## MgY3N (Pm-3m)
LDA results
density of states within about 0.2 eV of the Fermi level: 1.005 states/eV per atom
shear modulus (Hill average): 53.41 GPa
Young's modulus (Hill average): 131.9 GPa
elastic constant C11: 149.2 GPa
elastic constant C12: 49.59 GPa
elastic constant C44: 55.96 GPa

## ordered In₀.₇₅Al₀.₂₅As₀.₅Sb₀.₅ (No. 156), external pressure of 6 GPa
r²SCAN results
volume: 28 Å³/atom

## cubic diamond (carbon), +1.2% strain applied along the [111] axis
GGA-PBEsol results
energy relative to the unstrained cell: 2.866 meV/atom
uniaxial stress, positive in tension: 13.99 GPa

## CaGeIn₄O₈ (No. 160)
r²SCAN results
volume: 14 Å³/atom